compound	symmetry	case	method	remark	result
CsSr2AsI2	P-6m2, hexagonal	-	DFT-PBEsol	-	hole mass (harmonic mean over directions) 0.767 m_e; shear modulus (Hill average) 12.82 GPa; Young's modulus (Hill average) 32.44 GPa; elastic constant C11 37.23 GPa; elastic constant C12 17.41 GPa
BaPbZrHfO6	P4mm, tetragonal	under 5 GPa	DFT-PBEsol	doubtful	hole mass (harmonic mean over directions) 1.691 m_e
Mn2Ni4TlGa	R-3m	-	DFT-PBEsol	-	magnetic moment 1.01 μB/atom
ZnSiN2	P3m1, trigonal	-	DFT-PBE	-	lowest optical phonon at the zone centre (negative if imaginary) 164.7 cm⁻¹
Ta5WN3	Cm, monoclinic	-	PET-OMAD-S (machine-learned potential)	-	volume 12.9 Å³/atom
Cd3In2	P-3m1	-	PET-OMAD-S (machine-learned potential)	-	formation energy 0.07 eV/atom
SbFeO3	R3c, rhombohedral	-	LDA+U	-	magnetic moment 0.00 μB/atom
B11 TiAg	P4/nmm	-	MACE-MPA-0 (machine-learned potential)	without LO-TO splitting	highest zone-center phonon 281 cm-1
SnTiMoS6	Cm, monoclinic	-	rev-vdW-DF2	-	formation energy -0.86 eV/atom
Hg2ZnS3	C2	-	HSE06@PBE	-	calculated smallest direct gap 2.500 eV
Ta5NbC6	Pmmm, orthorhombic	-	DFT-PBE	-	volume 11.2 Å³/atom
BaSrTi2O6	Pm, monoclinic	ε_[010] = +0.75%, uniaxial	rigid-ion Morse (force field)	doubtful	energy relative to the unstrained cell 0.313 meV/atom; uniaxial stress, positive in tension 1.060 GPa